Q: What does HSE give for BeZnSi2As4 (I-42m)?
A: The κph(300 K) along a from HSE06 Boltzmann transport calculations is 45.58 W/mK, the phononic thermal conductivity κph parallel to the crystallographic b axis at 300 K from the BTE at the HSE06 level is 45.58 W/mK, the lattice part of the thermal conductivity parallel to c at 300 K (Boltzmann transport theory, HSE06 hybrid DFT) is 36.59 W/mK, the Λ at κ_cum/κL = 0.5 (HSE06 phonon BTE, 300 K) is 435.6 nm, the κL,avg (300 K, isotopically pure, BTE, HSE06) is 44.95 W/mK and the proportion of heat-carrying phonon scattering due to 4-phonon interactions at 300 K (Peierls-Boltzmann equation, HSE06 hybrid functional) is 8.5 %.

Q: What does HSE give for Y4C2F (Imma) (remark: without scattering by electrons; metallic, and in good metals electrons carry most of the heat; the lattice part leaves out scattering by electrons, so may be too high)?
A: The κph(300 K) along a from HSE06 Boltzmann transport calculations is 1.66 W/mK, the phononic thermal conductivity κph parallel to the crystallographic b axis at 300 K from the BTE at the HSE06 level is 1.52 W/mK, the lattice part of the thermal conductivity parallel to c at 300 K (Boltzmann transport theory, HSE06 hybrid DFT) is 1.75 W/mK, the κL,avg (300 K, isotopically pure, BTE, HSE06) is 1.65 W/mK and the lattice thermal conductivity along the most conductive direction at 300 K from the Boltzmann transport equation with HSE06 is 1.75 W/mK.

Task: estimate the HSE result for pauflerite (VO5S) (remark: without scattering by spins).
Answer: κph(300 K) along a from HSE06 Boltzmann transport calculations 3.31 W/mK, phononic thermal conductivity κph parallel to the crystallographic b axis at 300 K from the BTE at the HSE06 level 4.70 W/mK, lattice part of the thermal conductivity parallel to c at 300 K (Boltzmann transport theory, HSE06 hybrid DFT) 2.79 W/mK, κL,avg (300 K, isotopically pure, BTE, HSE06) 3.63 W/mK and lattice thermal conductivity along the most conductive direction at 300 K from the Boltzmann transport equation with HSE06 4.70 W/mK

Q: What does HSE give for MgGa2GeN4 (I-42m)?
A: The κph(300 K) along a from HSE06 Boltzmann transport calculations is 90.87 W/mK, the phononic thermal conductivity κph parallel to the crystallographic b axis at 300 K from the BTE at the HSE06 level is 90.87 W/mK, the lattice part of the thermal conductivity parallel to c at 300 K (Boltzmann transport theory, HSE06 hybrid DFT) is 91.94 W/mK, the Λ at κ_cum/κL = 0.5 (HSE06 phonon BTE, 300 K) is 315.8 nm, the κL,avg (300 K, isotopically pure, BTE, HSE06) is 99.18 W/mK and the proportion of heat-carrying phonon scattering due to 4-phonon interactions at 300 K (Peierls-Boltzmann equation, HSE06 hybrid functional) is 2.2 %.

Q: What does HSE give for Zn3CdO4 (P-43m)?
A: The κph(300 K) along a from HSE06 Boltzmann transport calculations is 22.18 W/mK, the phononic thermal conductivity κph parallel to the crystallographic b axis at 300 K from the BTE at the HSE06 level is 22.18 W/mK, the lattice part of the thermal conductivity parallel to c at 300 K (Boltzmann transport theory, HSE06 hybrid DFT) is 22.18 W/mK, the Λ at κ_cum/κL = 0.5 (HSE06 phonon BTE, 300 K) is 123.6 nm, the κL,avg (300 K, isotopically pure, BTE, HSE06) is 23.77 W/mK and the proportion of heat-carrying phonon scattering due to 4-phonon interactions at 300 K (Peierls-Boltzmann equation, HSE06 hybrid functional) is 10.8 %.

Q: What does HSE give for Nb2O5 (C2)?
A: The κph(300 K) along a from HSE06 Boltzmann transport calculations is 3.38 W/mK, the phononic thermal conductivity κph parallel to the crystallographic b axis at 300 K from the BTE at the HSE06 level is 4.22 W/mK, the lattice part of the thermal conductivity parallel to c at 300 K (Boltzmann transport theory, HSE06 hybrid DFT) is 1.81 W/mK, the Λ at κ_cum/κL = 0.5 (HSE06 phonon BTE, 300 K) is 8.4 nm, the κL,avg (300 K, isotopically pure, BTE, HSE06) is 3.41 W/mK and the proportion of heat-carrying phonon scattering due to 4-phonon interactions at 300 K (Peierls-Boltzmann equation, HSE06 hybrid functional) is 24.1 %.
Measurements on Nb2O5 (amorphous) find a thermal conductivity of 1.1 W/(m K) (film, 298 K, after heating to 500 C, picosecond thermoreflectance).

Q: What does HSE give for AlInSb2 (P-4m2)?
A: The κph(300 K) along a from HSE06 Boltzmann transport calculations is 19.61 W/mK, the phononic thermal conductivity κph parallel to the crystallographic b axis at 300 K from the BTE at the HSE06 level is 19.61 W/mK, the lattice part of the thermal conductivity parallel to c at 300 K (Boltzmann transport theory, HSE06 hybrid DFT) is 15.28 W/mK, the Λ at κ_cum/κL = 0.5 (HSE06 phonon BTE, 300 K) is 248.7 nm, the κL,avg (300 K, isotopically pure, BTE, HSE06) is 18.32 W/mK and the proportion of heat-carrying phonon scattering due to 4-phonon interactions at 300 K (Peierls-Boltzmann equation, HSE06 hybrid functional) is 15.0 %.

Task: estimate the HSE result for MoIn2O6 (P4_2/mnm).
Answer: κph(300 K) along a from HSE06 Boltzmann transport calculations 5.98 W/mK, phononic thermal conductivity κph parallel to the crystallographic b axis at 300 K from the BTE at the HSE06 level 5.98 W/mK, lattice part of the thermal conductivity parallel to c at 300 K (Boltzmann transport theory, HSE06 hybrid DFT) 5.57 W/mK, Λ at κ_cum/κL = 0.5 (HSE06 phonon BTE, 300 K) 13.3 nm, κL,avg (300 K, isotopically pure, BTE, HSE06) 5.87 W/mK and proportion of heat-carrying phonon scattering due to 4-phonon interactions at 300 K (Peierls-Boltzmann equation, HSE06 hybrid functional) 10.3 %